Cd3Te2Cl2 (space group I213) by DFT (r2SCAN) (remark: doubtful: two programs disagree under PBEsol) => cell volume per atom 30 Å³ per atom
NaAg3HfS4 (space group P-43m) by MACE-MPA-0+D3(BJ) (machine-learned potential) (remark: without LO-TO splitting) => highest-frequency Γ mode without LO–TO splitting 362 cm^-1
Sr2SeTe (space group P4/mmm) by DFT-PBEsol => ε(0) 13
BiNO2F6 (space group Cmmm) by PBEsol+D3(BJ) (remark: doubtful: it relaxed to a cell whose proportions differ from the given one's by over 8%) => formation energy from the elements -1.3 eV atom⁻¹
orthorhombic silver aluminum oxide, ε_[001] = +1.5%, uniaxial by DFT-PBEsol (remark: doubtful) => average electronic part of the relative permittivity 4.530, static refractive index n(0) averaged over directions 2.128
CN (space group Pnnm), under biaxial strain of -1.5% in the (010) plane by mBEEF => ΔE vs. the undeformed cell 9.845 meV/atom, mean in-plane normal stress in the tension-positive convention -16.50 GPa
RbLiSnCl6 (space group P312), under 1 GPa pressure by DFT (r2SCAN) (remark: without LO-TO splitting) => highest-frequency Γ mode without LO–TO splitting 329 cm^-1
Ba2Er2O5 (space group C2/m), under biaxial strain of +1.5% in the (010) plane by hybrid DFT (HSE06) => magnetic moment 0.7 μB per atom
Pb3S2Se (space group Immm) by DFT-PBEsol => cell volume per atom 27 Å³ per atom
Mg5Zn2O7 (space group I4/mmm), under 2.5 GPa pressure by HSE06+BSE => exciton binding energy (lowest direct state) 0.529 eV, lowest dipole-allowed exciton energy 5.042 eV, index of refraction n at a wavelength of 589 nm accounting for electron-hole attraction 1.848
Ga2AlP2As (space group I-4m2), under 2 GPa pressure by B3PW91 => theoretical minimum direct energy gap 2.699 eV
BaMgZrSe4 (space group P4/nbm) by DFT-PBEsol => electron effective mass 0.84 m_0
WAlSe3S (space group Amm2) by DFT (r2SCAN) => ρ 6.092 g cm⁻³, avg. NN distance r_NN 2.393 Å, lattice parameter a 3.529 Å, unit-cell parameter b 8.967 Å, c-axis lattice parameter 8.266 Å, mean interatomic distance between sulfur and its 3 nearest neighbouring atoms 2.349 Å
Ti3Mo2Co (space group P4/mmm) by EAM (force field) (remark: without LO-TO splitting) => highest-frequency Γ mode without LO–TO splitting 260 cm^-1
ordered PbGe0.25Sn0.75 (space group Cm) by hybrid DFT (HSE06) => formation energy from the elements 0.2 eV atom⁻¹
VRu2Zn (space group P4/mmm), ε_[110] = -1%, uniaxial by hybrid DFT (HSE06) => theoretical E_g 0.0 eV
Rb2CdF2Cl2 (space group I4/mmm), under 6 GPa pressure by DFT-PBEsol (remark: without LO-TO splitting) => highest-frequency Γ mode without LO–TO splitting 425 cm^-1
Na2Ag2TiSe4 (space group C222) by hybrid DFT (HSE06) => electron effective mass 0.67 m_0
NaAuS3 (space group C2/c) by DFT-PBEsol (remark: without LO-TO splitting) => highest-frequency Γ mode without LO–TO splitting 414 cm^-1
fergusonite LuNbO4 (space group C2/c), -1% biaxial strain in the (001) plane by DFT-PBEsol => ΔE vs. the undeformed cell 1.720 meV/atom, mean in-plane normal stress in the tension-positive convention -2.412 GPa
PdPtF6 (space group R-3), uniaxial [0001] strain of +1%, laterally clamped by PBEsol+DMFT => maximum PM-phase persistent d-shell moment 1.766 μ_B, max. d-shell μ_inst 1.834 μ_B
Zr2MoPd (space group P4/mmm), on the lattice of Ta2MoPd by hybrid DFT (HSE06) => theoretical E_g 0.0 eV
KLi4NBr2 (space group R-3m) by PET-OMat-S (machine-learned potential) => cell volume per atom 19 Å³ per atom
H-phase Ti2AlC by DFT (r2SCAN) => cell volume per atom 14 Å³ per atom